| crystal | space group | functional | result |
|---|---|---|---|
| CuFe3O6 | R32 | DFT (r2SCAN) | net spin moment 0.00 μB/atom |
| Ag5CsTe3 | P42/mnm | r2SCAN+rVV10 | G 14 GPa; Young modulus 36 GPa |